Computed values

[TASK] Si dangling bond (backed by three O) near the interface of SiO2 on Si(001) under 1.5% biaxial compression, 3.3 Å from interface 2 on the amorphous SiO2 side (remark: one site in one model; shallow levels aren't counted): defect charge stable across the Si bandgap = 0.00 e
[r²SCAN+rVV10] Si0.5Ge0.5(100)-(2×1) with one Cl per dimer atom, etch step (*Ge)(*GeCl)(*Si)SiCl + HCl(g) → (*GeCl)(*Si)SiCl2 + *GeH (HCl breaking the Si-Ge back bond), surface unit cell of 1.22 nm² (remark: this method missed its lab check on barriers; one random arrangement of the alloy): forward activation barrier starting from the adsorbed reactant = 1.62 eV, E_TS relative to the separated reactants = 1.45 eV, reverse activation barrier, E_a,rev = 1.25 eV, overall barrier (largest rise from any state to a later one) = 1.62 eV
[rev-vdW-DF2] triclinic CuP10 (space group P-1, #2) (remark: on a k-mesh that can miss the band edges): theoretical VBM–CBM gap = 0.95 eV
[HSE06 on r²SCAN+rVV10 geometries] a free-standing (100) film of 2 cation layers cut from polar orthorhombic (Pca21) Hf0.5Zr0.5O2, polar axis c, Hf and Zr in alternate planes, bare, faces named by its polarization as cut (remark: not checked against measurements; the film left that phase as it relaxed, and what it became depends on the search): surface excess energy per unit area relative to the parent crystal, averaged over both sides = 1.251 J/m², E − E(bulk monoclinic P21/c) = 1062.4 meV per cation, vacuum level on the side the polarization points toward minus that on the opposite side = 0.00 eV
[optB88-vdW//r²SCAN+rVV10] amorphous SiO2 film surface with an areal OH density of 4.1/nm², reaction [C4H10O2Si]H* + HfCl4 → [C4H10O2Si]HfCl3* + HCl at a full inhibitor layer of butyltrihydroxysilane (bound by Si(nBu)(OH)3 + H* → SiC4H11O2* + H2O; 2.8 per nm²), less one molecule per cell,, 1.45 nm² surface unit cell (remark: not checked against measurements; one patch of a glass that a learned potential made; the slab has a lower form): apparent activation energy relative to the separated reactants = -1.05 eV, E_TS − E_IS, with the adsorbed state as initial state (IS) = 0.65 eV, reaction energy from the separated reactants to the adsorbed products = -1.15 eV, reaction energy to the fully separated products, referenced to the separated reactants = -0.81 eV
[r²SCAN ΔSCF] amorphous InGaZnO4, O atom (of a hydroxyl; neighbours Ga at 1.84 Å (which has 5 O), Zn at 2.00 Å (5 O); H at 0.995 Å; 1.0 Å from the defect) at interstitial H (charge -1; as a hydroxyl; nearest metals Zn at 2.3 Å, Ga at 2.5 Å, Zn at 2.8 Å, Ga at 2.9 Å and Ga at 3.2 Å) (remark: a learned potential made the glass; it may ionize in a larger cell; metals trap two of the electrons, and in HSE06 such forms are almost never as stable as charge +1; includes a lasting rearrangement of the glass; without the cell's charged background, about 0.2 eV higher per unit of positive charge): XPS chemical shift ΔE_b of the O 1s level relative to its mean in the defect-free film = 1.20 eV
[r²SCAN-D4//ωB97X-D3(BJ)] gaseous 1,3-C4F6, name: hexafluoro-1,3-butadiene (remark: this method's mean absolute error is over its lab check's limit): vertical ionization energy = 9.49 eV, adiabatic electron affinity = 0.59 eV
[PBEsol ΔSCF on r²SCAN+rVV10 geometries] pristine Ru(0001), Sn atom (in C6H18N3Sn; bonded to 3 N, and to Ru of the surface) of reacted Sn(NMe2)4 (split into C6H18N3Sn (on Ru) and C2H6N (on Ru)), 0.99 nm⁻² coverage (remark: its lab check passed, but had no case like this; its calibration, in a metal, may not carry over; other products may be lower): Fermi-referenced Sn 3d5/2 XPS binding energy calibrated to a single measured peak = 485.49 eV
[rev-vdW-DF2] atomic O adsorbed on Ir(111) precovered with 1.2 (MeCp) per nm², 1.61 nm² surface supercell (remark: this method missed its lab check on clean surfaces; the clean surface's cell may differ in width): change in adsorption energy relative to the clean surface (positive = weaker binding) = -0.01 eV
[scalar-relativistic LDA] an isolated pair of neutral P and Cr atoms, lowest electronic state found, head-on collision, by centre-of-mass energy (remark: not checked against measurements): r_min at 1000 eV = 0.4525 Å, r_min at 3000 eV = 0.2981 Å
[RPBE//r²SCAN+rVV10] fluorinated α-Al2O3(0001), with 10.2 F per nm², reaction Al* + 3 F* + 3 C2H6(g) → Al vacancy + Al(C2H5)3(g) + 3 HF(g) at a top Al atom (originally bonded to 3 F and 3 O), in a rebuilt form of the surface, 1.37 nm² cell (remark: r2SCAN+rVV10 missed its lab check on which materials etch; the starting site has a lower form; the surface has many rebuilt forms, and lower ones may exist): total reaction energy per atom removed = 8.84 eV
[PBE0-D3(BJ)//ωB97X-D3(BJ)] gas-phase dissociative electron attachment e⁻ + MoMe2 → MoMe⁻ + CH3 (remark: not checked against measurements): reaction threshold energy from thermochemistry at 0 K = 1.93 eV
[PBEsol + Boltzmann transport with a constant mean free path] orthorhombic Sc5Rh2In4 (space group Pbam, #55), DFT-r2SCAN optimised structure, c_0 < a_0 < b_0 (remark: the same calculation in r2SCAN missed its lab check; so anisotropic that a polycrystal's value can lie far from the mean): n_H(295 K) from the magnitude of the mean Hall coefficient = 3.48 ×10²² cm⁻³, Hall mobility at 295 K divided by the mean free path in nm = 0.781 cm²/Vs
[harmonic transition-state theory on rev-vdW-DF2] the reaction TiCl4* + AlCl2* → AlCl3* + TiCl3* on Al-terminated γ-TiAl(110) (remark: this method missed its lab check on barriers): log₁₀(k_1/s⁻¹), forward step, per site with θ = 1 for each adsorbed reactant, T = 200 °C = 8.4, log₁₀(k_1/s⁻¹), forward step, per site with θ = 1 for each adsorbed reactant, T = 300 °C = 9.1, log₁₀(k_1/s⁻¹), forward step, per site with θ = 1 for each adsorbed reactant, T = 400 °C = 9.6, log10 of the reverse rate constant in s⁻¹ at 300 °C, per site at unit coverages = 11.4
[rev-vdW-DF2] N-transfer step from adsorbed CH3C(CH3)(O)N to the Cu(111) surface, CH3C(CH3)(O)N* → CH3C(CH3)O* + N* (remark: not checked against measurements): reaction energy E_rxn, non-interacting separate adsorbates = 0.74 eV
[r²SCAN+rVV10] BF3 adsorbed on the clean m-HfO2(-111) surface, molecular adsorption, coverage 0.76 nm⁻²: Bader charge on the adsorbate (net, positive for electron loss) = -0.02 e, E_vac(after adsorption) − E_vac(before adsorption) = 0.53 eV